Calculated properties

1. GaO$_8$Pt$_3$ (space group R$\bar{3}$m), Hg$_\text{Ga}$ center, sublattice concentration 1/4: rVV10 near-Fermi-level density of states (DOS, window half-width ≈ 0.4 eV) 0.592 states/eV per atom
2. Al2TeSe (space group P3m1), Cd substituting for Al (site 2 of 4), 1 in 16: mTASK (remark: doubtful: the moment doesn't fit the electron count, so bands are partly filled on this k-mesh) theoretical width of the largest electronic gap close to E$_F$ 1.803 eV, theoretical gap between the highest occupied and lowest unoccupied levels 0.000 eV
3. ClCuIO$_2$Sr$_2$ (space group I4mm): DFT (PBEsol) near-Fermi-level density of states (DOS, window half-width ≈ 0.2 eV) 0.129 states/eV per atom, VRH shear modulus G 25.92 GPa, modulus of elasticity (Hill average) 63.50 GPa, single-crystal elastic constant C11 130.0 GPa, single-crystal elastic constant C12 50.80 GPa, single-crystal elastic constant C13 17.74 GPa
4. HgSSn(010) surface (space group P2$_1$/m), thickness t = 11.9 Å: r2SCAN meta-GGA (remark: doubtful: it includes the strain energy of another functional's geometry) specific surface energy 0.30 J/m^2
5. AgAl$_4$Co$_2$ (space group R$\bar{3}$m), neutral V$_\text{Ag}$ center, supercell of 28 atoms: MS0 near-Fermi-level density of states (DOS, window half-width ≈ 0.4 eV) 0.445 states/eV per atom, spin polarization near E$_F$ -23.74 %, net μ$_{spin}$ per cell 7.301 μ_B, maximum local spin moment 1.090 μ_B
6. Ge$_4$Ni$_7$ (space group P$\bar{6}$m2), neutral Ni$_\text{Ge}$ center (10-fold site), supercell of 33 atoms: DFT-LDA near-Fermi-level density of states (DOS, window half-width ≈ 0.4 eV) 0.613 states/eV per atom
7. CuGaV$_2$ (space group P2$_1$/m): PET-MAD-S 1.6 (machine-learned potential) cell volume per atom 13.2 Å³/atom
8. Ag$_3$KS$_2$Se$_2$Zr (space group Cmm2): LAK mixing enthalpy with respect to P$\bar{4}$3m KAg$_3$ZrSe$_4$ and P$\bar{4}$3m KAg$_3$ZrS$_4$ -4.414 meV/atom
9. AgMg$_2$Y (space group F$\bar{4}$3m), neutral Y$_\text{Mg}$ center (next to 4 Mg and 4 Y), supercell of 32 atoms: DFT (PBEsol) near-Fermi-level density of states (DOS, window half-width ≈ 0.4 eV) 0.549 states/eV per atom
10. PtS$_2$ (platinum disulfide) (space group Fd$\bar{3}$m), neutral S$_\text{Pt}$ center, supercell of 24 atoms: HSE06 hybrid DFT theoretical width of the largest electronic gap close to E$_F$ 1.051 eV, theoretical gap between the highest occupied and lowest unoccupied levels 1.051 eV; vs measured: undoped PtS2 (P-3m1): band gap 0.95 eV (layer-type structure)
11. Al$_3$Ga$_8$(100) surface (space group C2/m), thickness t = 4.3 Å: HSE06 hybrid DFT (remark: doubtful) work function Φ 4.46 eV
12. Co6NiCu3 (space group P3m1): r2SCAN meta-GGA near-Fermi-level density of states (DOS, window half-width ≈ 0.4 eV) 0.715 states/eV per atom, spin polarization near E$_F$ -61.58 %, maximum local spin moment 1.845 μ_B